Simulation summary

AlGaN (Al content 18.75%)/AlGaN (Al content 75%) heterojunction (substrate: AlN(0001)); HSE06 + spin-orbit coupling; electron barrier from the first layer into the second layer: 0.732 eV; computed band gap E$_{g}$ of the first layer: 3.69 eV; computed band gap E$_{g}$ of the second layer: 5.04 eV
GaAs$_{0.1875}$P$_{0.25}$Sb$_{0.5625}$/aluminum phosphide heterojunction (substrate: GaAs(001)); HSE06 + spin-orbit coupling; electron barrier from the first layer into the second layer: -0.642 eV; hole barrier from the first layer into the second layer: 1.55 eV; computed band gap E$_{g}$ of the first layer: 0.977 eV; computed band gap E$_{g}$ of the second layer: 1.89 eV
CaSnO3/NaSbO3 on NdGaO3(001); a dielectric-dependent hybrid + spin-orbit coupling (remark: this method failed a lab check: barrier for electrons); electron barrier from the first layer into the second layer: -1.93 eV
InGaAs (In content 25%)/In$_{0.5}$Al$_{0.4375}$Ga$_{0.0625}$P heterojunction (substrate: GaAs(001)); HSE06 + spin-orbit coupling; electron barrier from the first layer into the second layer: 0.422 eV; hole barrier from the first layer into the second layer: 0.825 eV; computed band gap E$_{g}$ of the first layer: 0.950 eV; computed band gap E$_{g}$ of the second layer: 2.20 eV
Al0.0625Ga0.9375As0.5625Sb0.4375/In0.4375Al0.1875Ga0.375As on InP(001); HSE06 + spin-orbit coupling; electron barrier from the first layer into the second layer: -0.266 eV; hole barrier from the first layer into the second layer: 0.420 eV; computed band gap E$_{g}$ of the first layer: 0.764 eV; computed band gap E$_{g}$ of the second layer: 0.918 eV
GaPSb (Sb content 68.75%)/InAlP (In content 6.25%) heterojunction (substrate: In$_{0.082}$Ga$_{0.918}$As(110)); HSE06 + spin-orbit coupling; electron barrier from the first layer into the second layer: -0.121 eV; hole barrier from the first layer into the second layer: 1.61 eV; computed band gap E$_{g}$ of the first layer: 0.518 eV; computed band gap E$_{g}$ of the second layer: 2.01 eV
sodium antimonate/BiGaO$_{3}$ heterojunction (substrate: LaAl$_{0.5}$Ga$_{0.5}$O$_{3}$(001)); a dielectric-dependent hybrid + spin-orbit coupling (remark: this method failed a lab check: barrier for electrons); electron barrier from the first layer into the second layer: 1.52 eV
Sr0.5Pb0.5TiO3/Sr0.5Pb0.5Sn0.5Ti0.5O3 on Sr0.5Pb0.5Sn0.5Ti0.5O3(001); a dielectric-dependent hybrid + spin-orbit coupling (remark: this method failed a lab check: barrier for electrons); electron barrier from the first layer into the second layer: 0.935 eV
HgZnTe (Hg content 68.75%)/Zn$_{0.125}$Cd$_{0.875}$Se$_{0.375}$Te$_{0.625}$ heterojunction (substrate: CdTe(001)); HSE06 + spin-orbit coupling; electron barrier from the first layer into the second layer: 0.427 eV; hole barrier from the first layer into the second layer: 0.457 eV; computed band gap E$_{g}$ of the first layer: 0.176 eV; computed band gap E$_{g}$ of the second layer: 1.06 eV
SiGe (Ge content 25%)/Si$_{0.5}$Ge$_{0.4375}$Sn$_{0.0625}$ heterojunction (substrate: Si$_{0.75}$Ge$_{0.25}$(001)); HSE06 + spin-orbit coupling; electron barrier from the first layer into the second layer: 0.0884 eV; hole barrier from the first layer into the second layer: -0.390 eV; computed band gap E$_{g}$ of the first layer: 1.02 eV; computed band gap E$_{g}$ of the second layer: 0.719 eV
AlAsSb (Sb content 62.5%)/HgZnTe (Hg content 31.25%) heterojunction (substrate: ZnTe(110)); HSE06 + spin-orbit coupling (remark: this method failed a lab check: barrier for electrons); electron barrier from the first layer into the second layer: -0.262 eV
InGaAs (In content 87.5%)/In$_{0.3125}$Al$_{0.6875}$As$_{0.75}$Sb$_{0.25}$ heterojunction (substrate: GaSb(001)); HSE06 + spin-orbit coupling; electron barrier from the first layer into the second layer: 0.902 eV; hole barrier from the first layer into the second layer: -0.0164 eV; computed band gap E$_{g}$ of the first layer: 0.218 eV; computed band gap E$_{g}$ of the second layer: 1.10 eV
GaAsSb (Sb content 43.75%)/In$_{0.5}$Al$_{0.25}$Ga$_{0.25}$P heterojunction (substrate: GaAs(001)); HSE06 + spin-orbit coupling; electron barrier from the first layer into the second layer: 0.146 eV; hole barrier from the first layer into the second layer: 1.19 eV; computed band gap E$_{g}$ of the first layer: 0.866 eV; computed band gap E$_{g}$ of the second layer: 2.20 eV
Zn0.5625Cd0.4375Se/Cd0.5625Mg0.4375S on Zn0.75Cd0.25Se(001); HSE06 + spin-orbit coupling; electron barrier from the first layer into the second layer: 0.196 eV; hole barrier from the first layer into the second layer: 1.01 eV; computed band gap E$_{g}$ of the first layer: 1.79 eV; computed band gap E$_{g}$ of the second layer: 2.99 eV
In$_{0.125}$Ga$_{0.875}$As$_{0.1875}$Sb$_{0.8125}$/In$_{0.25}$Al$_{0.625}$Ga$_{0.125}$Sb heterojunction (substrate: GaSb(001)); HSE06 + spin-orbit coupling; electron barrier from the first layer into the second layer: 0.739 eV; hole barrier from the first layer into the second layer: 0.116 eV; computed band gap E$_{g}$ of the first layer: 0.355 eV; computed band gap E$_{g}$ of the second layer: 1.21 eV
InGaSb (In content 31.25%)/AlAsSb (Sb content 68.75%) heterojunction (substrate: In$_{0.125}$Al$_{0.875}$Sb(001)); HSE06 + spin-orbit coupling; electron barrier from the first layer into the second layer: 0.407 eV; hole barrier from the first layer into the second layer: 0.485 eV; computed band gap E$_{g}$ of the first layer: 0.299 eV; computed band gap E$_{g}$ of the second layer: 1.19 eV
cadmium selenide/Cd$_{0.125}$Mg$_{0.875}$Se$_{0.6875}$Te$_{0.3125}$ heterojunction (substrate: GaSb(001)); HSE06 + spin-orbit coupling; electron barrier from the first layer into the second layer: 1.16 eV; hole barrier from the first layer into the second layer: 0.0760 eV; computed band gap E$_{g}$ of the first layer: 1.39 eV; computed band gap E$_{g}$ of the second layer: 2.62 eV
In0.8125Ga0.1875As0.6875P0.3125/In0.3125Al0.6875As0.9375P0.0625 on InP(001); HSE06 + spin-orbit coupling; electron barrier from the first layer into the second layer: 0.781 eV; hole barrier from the first layer into the second layer: 0.222 eV; computed band gap E$_{g}$ of the first layer: 0.728 eV; computed band gap E$_{g}$ of the second layer: 1.73 eV
ZnCdSe (Zn content 6.25%)/ZnMgSe (Zn content 25%) heterojunction (substrate: Zn$_{0.375}$Cd$_{0.625}$Se(001)); HSE06 + spin-orbit coupling; electron barrier from the first layer into the second layer: 1.05 eV; hole barrier from the first layer into the second layer: 0.628 eV; computed band gap E$_{g}$ of the first layer: 1.38 eV; computed band gap E$_{g}$ of the second layer: 3.05 eV
indium arsenide/Al$_{0.5625}$Ga$_{0.4375}$As$_{0.3125}$Sb$_{0.6875}$ heterojunction (substrate: InP(001)); HSE06 + spin-orbit coupling; electron barrier from the first layer into the second layer: 1.16 eV; hole barrier from the first layer into the second layer: -0.216 eV; computed band gap E$_{g}$ of the first layer: 0.319 eV; computed band gap E$_{g}$ of the second layer: 1.26 eV
GaAsSb (Sb content 25%)/InAlAs (In content 43.75%) heterojunction (substrate: In$_{0.375}$Al$_{0.625}$As(001)); HSE06 + spin-orbit coupling; electron barrier from the first layer into the second layer: 0.276 eV; hole barrier from the first layer into the second layer: 0.585 eV; computed band gap E$_{g}$ of the first layer: 0.742 eV; computed band gap E$_{g}$ of the second layer: 1.60 eV
InAsP (P content 25%)/InAlAs (In content 37.5%) heterojunction (substrate: InAs$_{0.25}$P$_{0.75}$(001)); HSE06 + spin-orbit coupling; electron barrier from the first layer into the second layer: 0.723 eV; hole barrier from the first layer into the second layer: 0.222 eV; computed band gap E$_{g}$ of the first layer: 0.564 eV; computed band gap E$_{g}$ of the second layer: 1.51 eV
InAlAs (In content 75%)/In$_{0.1875}$Al$_{0.8125}$As$_{0.375}$Sb$_{0.625}$ heterojunction (substrate: In$_{0.75}$Al$_{0.25}$As(001)); HSE06 + spin-orbit coupling; electron barrier from the first layer into the second layer: 0.941 eV; hole barrier from the first layer into the second layer: -0.310 eV; computed band gap E$_{g}$ of the first layer: 0.851 eV; computed band gap E$_{g}$ of the second layer: 1.48 eV
Al$_{0.0625}$Ga$_{0.9375}$As$_{0.4375}$Sb$_{0.5625}$/GaAsSb (Sb content 87.5%) heterojunction (substrate: InP(001)); HSE06 + spin-orbit coupling; electron barrier from the first layer into the second layer: 0.209 eV; hole barrier from the first layer into the second layer: -0.328 eV; computed band gap E$_{g}$ of the first layer: 0.777 eV; computed band gap E$_{g}$ of the second layer: 0.659 eV